Computed values

Calculations on the gas-phase ligand exchange Ir(MeCp)(chd) + Al(CH3)3 → Ir(CH3)(chd) + Al(MeCp)(CH3)2 (chd: 1,3-cyclohexadiene) with r2SCAN-D4//ωB97X-D3(BJ) (remark: not checked against measurements) yield an enthalpy change from reactants to products at 298 K of 161.6 kJ mol⁻¹.
With DFT-HSE06, we obtain for Zn<sub>i</sub> in monoclinic IGZO (InGaZnO<sub>4</sub>) (P2/m, monoclinic) (cations ordered, energetically most favourable configuration at each charge) (remark: the same atoms are lower as another defect; not checked against measurements) a shift of the defect formation energy on -1.5% hydrostatic volume change, q = +2, Fermi level pinned at the valence band maximum of 343 meV, a shift of the defect formation energy on +1.5% hydrostatic volume change, q = +2, Fermi level pinned at the valence band maximum of -331 meV, a formation energy at -2% (001) biaxial strain relative to the unstrained crystal, charge state +2, Fermi level at the valence band maximum of -386 meV, a formation energy at +2% (001) biaxial strain relative to the unstrained crystal, charge state +2, Fermi level at the valence band maximum of 380 meV, a change in defect formation energy at -1% strain under uniaxial stress along [100], charge state +2, Fermi level at the VBM of -23 meV and a change in defect formation energy at +1% strain under uniaxial stress along [100], charge state +2, Fermi level at the VBM of 16 meV.
With rev-vdW-DF2//r2SCAN+rVV10, we obtain for the reaction MoCl5 → MoCl4* + Cl* at a full inhibitor layer of phenol (bound by phenol + OH* → C6H5O* + H2O; 3.6 per nm²), less one molecule per cell, on amorphous Al<sub>2</sub>O<sub>3</sub> with 7.2 OH/nm² (1.11 nm² periodic slab model) (remark: not checked against measurements; one patch of a glass that a learned potential made; the slab has a lower form) a reaction energy to the adsorbed products, relative to the separated reactants of -0.23 eV.
Calculations on the gas-phase dissociative ionization e⁻ + Ru(CNMe) → Ru⁺ + CNMe + 2 e⁻ (CNMe: methyl isocyanide) with B2GP-PLYP-D3(BJ)//ωB97X-D3(BJ) (remark: not checked against measurements; an atom's spin-orbit lowering may be too small) yield a thermochemical onset at 0 K of 9.15 eV.
Calculations on near-interface oxygen vacancy in a-Al<sub>2</sub>O<sub>3</sub>/a-InGa<sub>3</sub>Zn<sub>2</sub>O<sub>8</sub> (site in the amorphous InGa<sub>3</sub>Zn<sub>2</sub>O<sub>8</sub> film, 6.5 Å off interface 2, bonds to 1 gallium, 2 indium and 1 zinc) with DFT-r2SCAN (remark: one site in one model; shallow levels aren't counted; a nearby site is lower; a lower state of another sort isn't counted; a lower structure may be missing) yield a thermodynamically stable charge state for all Fermi levels in the gap of amorphous InGa<sub>3</sub>Zn<sub>2</sub>O<sub>8</sub> of 2 e.
Calculations on the gas-phase reaction [BaF2]2 → 2 BaF2 with a collision-limit estimate on PBE0-D3(BJ) (remark: not checked against measurements) yield an upper limit of log10 k∞ (k∞ in s⁻¹) at 200 °C of -5.6, an upper limit of log10 k∞ (k∞ in s⁻¹) at 300 °C of -1.4 and an upper limit of log10 k∞ (k∞ in s⁻¹) at 400 °C of 1.5.
Calculations on the gas-phase dissociation IrOBr4 → IrBr4 + O with r2SCAN-D4//ωB97X-D3(BJ) (remark: not checked against measurements; a ground state's spin is unsure) yield a bond dissociation energy (BDE) at 0 K of 3.49 eV.
With transition-state theory on rev-vdW-DF2//r2SCAN+rVV10, we obtain for the reaction [C2H5S]* + HfCp(NMe2)3 → NMe2* + [C2H5S]Hf(C5H5)(NMe2)2 (HfCp(NMe2)3 = (cyclopentadienyl)tris(dimethylamido)hafnium) at a full inhibitor layer of ethanethiol (bound by EtSH → C2H5S* + ½ H2; 6.1 per nm²), less one molecule per cell, on clean copper (111) surface (lateral cell area 1.48 nm², under 10 Pa of gas) (remark: not checked against measurements; from a constrained structure, not a true saddle; the separated products may be too high; with estimated vibrations) a log10 of the net rate per site in s⁻¹ at 150 °C, ignoring competing reactions of -28.6, a log10 of the net rate per site in s⁻¹ at 250 °C, ignoring competing reactions of -23.7 and a log10 of the net rate per site in s⁻¹ at 350 °C, ignoring competing reactions of -20.3.